| Crystal | Symmetry | Functional | Result |
|---|---|---|---|
| Ag₂CrF₅ | #71 | r²SCAN+U | average phonon frequency of the Ag atoms 87 1/cm; average phonon frequency of the Cr atoms 337 1/cm; average phonon frequency of the F atoms 283 1/cm |
| RuSi | C2/m | r2SCAN | average phonon frequency of the Ru atoms 188 1/cm; average phonon frequency of the Si atoms 301 1/cm |
| Cu(O₂)F | #20 | r²SCAN+rVV10 | mean phonon frequency 380 1/cm; Debye temperature from the mean lattice vibrational frequency 729 K; largest gap in the vibrational density of states (VDOS) 497 1/cm; ZPVE 70.7 meV per atom; specific heat at constant volume at 298 K 0.657 J/(g K) |
| LaGaSe₂ | #8 | r²SCAN+rVV10 | average phonon frequency of the La atoms 115 1/cm; average phonon frequency of the Ga atoms 132 1/cm; average phonon frequency of the Se atoms 136 1/cm |
| PbDyCuSe₃ | #62 | r2SCAN | average phonon frequency of the Pb atoms 46 1/cm; average phonon frequency of the Dy atoms 100 1/cm; average phonon frequency of the Cu atoms 112 1/cm; average phonon frequency of the Se atoms 134 1/cm |
| SrCrSi4O10 | P4/ncc | r²SCAN+U | average phonon frequency of the Sr atoms 130 1/cm; average phonon frequency of the Cr atoms 249 1/cm; average phonon frequency of the Si atoms 605 1/cm; average phonon frequency of the O atoms 511 1/cm |
| Rb2KNi2F7 | I4/mmm | r²SCAN+U | average phonon frequency of the Rb atoms 97 1/cm; average phonon frequency of the K atoms 133 1/cm; average phonon frequency of the Ni atoms 235 1/cm; average phonon frequency of the F atoms 259 1/cm |
| K6CuSi2O8 | P-1 | r2SCAN | average phonon frequency of the K atoms 134 1/cm; average phonon frequency of the Cu atoms 215 1/cm; average phonon frequency of the Si atoms 570 1/cm; average phonon frequency of the O atoms 428 1/cm |
| LiCrS₂ | #164 | r2SCAN | average phonon frequency of the Li atoms 257 1/cm; average phonon frequency of the Cr atoms 235 1/cm; average phonon frequency of the S atoms 262 1/cm |
| C2H12FeN10O6 | P-1 | r²SCAN+rVV10 | average phonon frequency of the Fe atoms 213 1/cm; average phonon frequency of the C atoms 942 1/cm; average phonon frequency of the O atoms 416 1/cm; average phonon frequency of the N atoms 708 1/cm; average phonon frequency of the H atoms 1671 1/cm |
| Li3CuO3 | P42/mnm | r2SCAN | average phonon frequency of the Li atoms 434 1/cm; average phonon frequency of the Cu atoms 278 1/cm; average phonon frequency of the O atoms 437 1/cm |
| In₂S₃ | #169 | r²SCAN+rVV10 | average phonon frequency of the In atoms 122 1/cm; average phonon frequency of the S atoms 243 1/cm |